Simulation summary

| Compound | Symmetry | System | Theory | Remark | ΔE_sub [eV] |
|---|---|---|---|---|---|
| wurtzite MgTe | P63mc | Mo substituting for Mg, 1 in 24 | HSE06 hybrid DFT | - | 3.90 |
| orthorhombic PbZrO3 | - | substitutional silver impurity at the lead site (Ag_Pb) (8-fold site), 1 of 8 replaced | HSE06 hybrid DFT | doubtful: it includes the strain energy of another functional's geometry | 3.19 |
| hexagonal-diamond Ge | P63/mmc, no. 194 | substitutional ruthenium atom (Ru_Ge), 1 of 48 replaced | DFT-LDA | doubtful: it includes the strain energy of another functional's geometry | 1.40 |
| Hg2SSe | I-42d | As substituting for Se, 1 in 10 | MACE-MPA-0+D3(BJ) (machine-learned potential) | - | 0.98 |
| Hf3Zr2CN4 | I4mm, no. 107 | substitutional silicon impurity at the carbon site (Si_C), 1 of 5 replaced | HSE06 hybrid DFT | - | 4.15 |
| Ba2Nb5O9 | P4/mmm, no. 123 | substitutional nitrogen impurity at the oxygen site (N_O) (site 4 of 4), 1 of 18 replaced | r2SCAN meta-GGA | - | 2.60 |
| CaCu3Se3 | R-3, no. 148 | substitutional magnesium impurity at the calcium site (Mg_Ca), 1 of 4 replaced | PET-OMat-S (machine-learned potential) | - | 1.81 |
| MoPt2Si3 | Pmc21, no. 26 | substitutional tungsten impurity at the molybdenum site (W_Mo), 1 of 4 replaced | MACE-MPA-0 (machine-learned potential) | - | 0.62 |
| super-Cmcm InSb | - | substitutional hafnium impurity at the indium site (Hf_In) (site 1 of 2), 1 of 12 replaced | OFR2 | doubtful: it includes the strain energy of another functional's geometry | -0.02 |
| face-centered cubic Co | - | substitutional indium atom (In_Co), 1 of 27 replaced | PET-OMat-S (machine-learned potential) | - | 0.83 |
| ZnIn2 | Fm-3m, no. 225 | substitutional silver impurity at the indium site (Ag_In), 1 of 16 replaced | DFT (PBEsol) | - | 0.14 |
| ZrNi4In | F-43m, no. 216 | substitutional cobalt impurity at the nickel site (Co_Ni), 1 of 16 replaced | r2SCAN meta-GGA | - | 0.52 |
| beta-V2O5 | - | substitutional bromine impurity at the oxygen site (Br_O) (site 5 of 5), 1 of 20 replaced | r²SCAN+D3(BJ) | - | 5.06 |
| Ir2PdSn4 | R-3m, no. 166 | substitutional lead impurity at the tin site (Pb_Sn) (6-fold site), 1 of 16 replaced | OFR2 | doubtful: it includes the strain energy of another functional's geometry | 0.51 |
| Y2Au | Pnma | Pd substituting for Au, 1 in 8 | r²SCAN+SOC | doubtful: it includes the strain energy of another functional's geometry | 0.38 |
| PdRuF6 | R-3, no. 148 | substitutional osmium impurity at the ruthenium site (Os_Ru), 1 of 4 replaced | r²SCAN-L | doubtful: it includes the strain energy of another functional's geometry | 0.66 |
| MnZnGa2 | P4/mmm, no. 123 | substitutional magnesium impurity at the manganese site (Mg_Mn), 1 of 8 replaced | MACE-MPA-0 (machine-learned potential) | - | 0.40 |
| Ti2Sn3Se10 | P-1 | Bi substituting for Se (site 2 of 5), 1 in 20 | r²SCAN+D3(BJ) | - | 0.90 |
| BaTiO3 | Amm2 | Y substituting for Ba, 1 in 8 | r2SCAN meta-GGA | - | -0.18 |
| Heusler TiCo2Al | Fm-3m | Cu substituting for Co, 1 in 16 | DFT (PBEsol) | - | 0.80 |
| CaN6 | Fddd | As substituting for N (2-fold site), 1 in 36 | r²SCAN+rVV10 | - | 3.28 |
| SrMg2Pt | R3m | Ir substituting for Pt, 1 in 8 | MACE-MPA-0 (machine-learned potential) | - | 1.21 |
| Hf3SSe3Te2 | P3m1, no. 156 | substitutional chlorine impurity at the sulfur site (Cl_S), 1 of 4 replaced | TM | doubtful: it includes the strain energy of another functional's geometry | 0.18 |
| Mg2Cd2SeTe3 | R3m, no. 160 | substitutional mercury impurity at the cadmium site (Hg_Cd) (next to 4 Te), 1 of 8 replaced | r2SCAN meta-GGA | - | 0.79 |